DFT results

Q: What does DFT-LDA give for orthorhombic AlCuSTe (I212121, orthorhombic)?
A: The computed max. energy gap near E_F is 0.697 eV and the computed ε(lowest unoccupied) − ε(highest occupied) is 0.697 eV.

Task: estimate the GGA-PBEsol result for the (101) surface of V6Ga2C (I4/mmm) (17.6 Å film).
Answer: electronic DOS in a window of about ±0.2 eV centered on the Fermi energy 0.838 states/eV per atom

Q: What does evGW@r2SCAN give for the Pb_{Te} defect (site 4 of 5) in rhombohedral In7Te10 (R32, rhombohedral) (1 in every 20 substituted)?
A: The computed max. energy gap near E_F is 1.765 eV and the computed ε(lowest unoccupied) − ε(highest occupied) is 1.765 eV.

Q: What does r2SCAN meta-GGA give for a neutral La vacancy in LaNb2Al4 (I4/mmm) (28-atom cell)?
A: The electronic DOS in a window of about ±0.4 eV centered on the Fermi energy is 0.657 states/eV per atom.

Task: estimate the HSE06 hybrid DFT result for the V_{Sr}^{0} defect (site 1 of 2) in tetragonal Sb5Sr8Te (I-4, tetragonal) (28-atom supercell).
Answer: electronic DOS in a window of about ±0.4 eV centered on the Fermi energy 0.535 states/eV per atom

Q: What does mBEEF give for triclinic K2Li2S4Ti (P1, triclinic)?
A: The computed bandgap is 0.7 eV.

Task: estimate the GGA-PBEsol result for monoclinic BiInPd2Sb (C2/m, monoclinic).
Answer: B_0 94 GPa

Task: estimate the DFT-LDA result for the Bi_{Zr} defect in tetragonal GeO4Zr (I41/a, tetragonal) (1 in every 8 substituted).
Answer: computed max. energy gap near E_F 2.782 eV and computed ε(lowest unoccupied) − ε(highest occupied) 0.000 eV

Task: estimate the r2SCAN meta-GGA result for the Li_{Au} defect in rhombohedral AuCMn2 (R-3m, rhombohedral) (x_Li = 14.3%).
Answer: electronic DOS in a window of about ±0.4 eV centered on the Fermi energy 0.376 states/eV per atom, near-E_F spin polarization -45.83 %, net spin magnetisation per cell 39.38 Bohr magnetons and maximum atom-resolved spin moment 2.965 Bohr magnetons

Q: What does AM05 give for Hg substituting for B in Mg3BN3 (P4/mmm) (1 in 8) (remark: doubtful: it includes the strain energy of another functional's geometry)?
A: The ΔE_sub is 4.5 eV.

Q: What does PET-OMAD-S (machine-learned potential) give for BeNa2SnSe4 (I-42m)?
A: The second-order elastic constant C11 is 43.50 GPa, the second-order elastic constant C12 is 40.40 GPa, the second-order elastic constant C13 is 25.15 GPa, the second-order elastic constant C33 is 70.07 GPa, the second-order elastic constant C44 is -2.46 GPa and the maximum zone-centre phonon frequency ω_max of the modelled cell is 509.9 cm-1.

Q: What does r2SCAN meta-GGA give for orthorhombic AlGeO5Y (Pbam, orthorhombic)?
A: The E_form is -3.0 eV/atom.

Q: What does GGA-PBEsol give for a (001)-oriented orthorhombic Ca3Ir2Zn3 surface (Cmcm, orthorhombic) (t_film = 14.8 Å)?
A: The electronic DOS in a window of about ±0.2 eV centered on the Fermi energy is 0.259 states/eV per atom.

Task: estimate the r2SCAN meta-GGA result for the Si_{As} defect in rhombohedral As2BaLi4 (R-3m, rhombohedral) (1 in every 14 substituted).
Answer: unit-cell edge length a 4.476 Å, unit cell dimension c 25.13 Å, mean dopant-site bond length (CN = 7) 2.730 Å and relative change in volume per atom 0.411 %

Q: What does r2SCAN meta-GGA give for a (10-10)-oriented trigonal Cu3Ni6SbSn2 surface (P-3m1, trigonal) (t_film = 10.8 Å)?
A: The E_surf is 1.4 J/m².

Q: What does HSE06 hybrid DFT give for orthorhombic CuRbS3U (Cmcm, orthorhombic)?
A: The maximum atom-resolved spin moment is 1.864 Bohr magnetons.

Q: What does optPBE-vdW give for the H_{i}^{0} defect in triclinic Ba8Ga2Zn (P-1, triclinic) (33-atom supercell)?
A: The electronic DOS in a window of about ±0.4 eV centered on the Fermi energy is 1.036 states/eV per atom.

Task: estimate the HSE06 hybrid DFT result for the V_{Ti}^{0} defect (11-fold site) in trigonal CoS2Ti6 (P31m, trigonal) (27-atom simulation cell, with respect to the elemental phases) (remark: doubtful: it includes the strain energy of another functional's geometry).
Answer: ΔE_f 2.2 eV

In experiments on S3Sb2 (Pnma), the band gap is 1.7 eV (orthorhombic, 300 K).
Q: What does DFT-LDA give for stibnite S3Sb2?
A: The computed max. energy gap near E_F is 1.143 eV and the computed ε(lowest unoccupied) − ε(highest occupied) is 1.143 eV.

Task: estimate the r2SCAN+D3(BJ) result for the (100) surface of Sc2AlN3 (P21/m) (10.6 Å film).
Answer: E_surf 4.2 J/m²

Q: What does DFT-LDA give for the K_{In}^{0} defect (site 2 of 2) in monoclinic ordered Cs0.5K0.5InI2 (P2/m, monoclinic) (32-atom simulation cell, with respect to the elemental phases)?
A: The ΔE_f is -2.4 eV.

Task: estimate the HSE06 hybrid DFT result for the Fe_{Mo} defect in β-B2Mo (1 in every 8 substituted).
Answer: ΔE_sub 3.2 eV

Task: estimate the r2SCAN meta-GGA result for the v_{V}^{0} defect (next to 7 V and 1 Zn) in rhombohedral V7Zn (R-3m, rhombohedral) (32-atom supercell).
Answer: electronic DOS in a window of about ±0.4 eV centered on the Fermi energy 1.162 states/eV per atom

Q: What does vdW-DF3-opt2 give for Cu substituting for Au (next to 7 Au and 3 In) in Au7In3 (P-3c1) (1 in 42)?
A: The electronic DOS in a window of about ±0.4 eV centered on the Fermi energy is 0.258 states/eV per atom.